Simulation summary

Calculations on HgZn3Se4 (space group Pmn21) with r2SCAN's bands fitted to HSE06's (with spin-orbit coupling) yield an input bandgap (HSE06+SOC) of 1.59 eV.
With r2SCAN's bands fitted to HSE06's (with spin-orbit coupling), we obtain for MgZn3O4 (space group Cm, #8) an input bandgap (HSE06+SOC) of 3.07 eV.
Calculations on MgBeTe2 (space group I-42d, #122) with r2SCAN's bands fitted to HSE06's (with spin-orbit coupling) yield an input bandgap (HSE06+SOC) of 2.58 eV.
Calculations on PN2H (space group P212121) with r2SCAN's bands fitted to HSE06's (with spin-orbit coupling) yield an input bandgap (HSE06+SOC) of 6.39 eV.
Calculations on Li2Tl2GeTe4 (space group Ibam, #72) (temperature: 600, bands: hse06, carriers: electrons, doping: 19) with r2SCAN's bands fitted to HSE06's (with spin-orbit coupling) yield an input bandgap (HSE06+SOC) of 0.77 eV.
With r2SCAN's bands fitted to HSE06's (with spin-orbit coupling), we obtain for RhTe6Cl3 (space group R-3c, #167) an input bandgap (HSE06+SOC) of 1.27 eV.
Calculations on NaInSn2 (space group P2_12_12_1, #19) (temperature: 300, bands: hse06, carriers: electrons, doping: 19) with r2SCAN's bands fitted to HSE06's (with spin-orbit coupling) yield an input bandgap (HSE06+SOC) of 0.45 eV.
Calculations on AlWO4 (space group C2/m) with r2SCAN's bands fitted to HSE06's (with spin-orbit coupling) yield an input bandgap (HSE06+SOC) of 2.30 eV.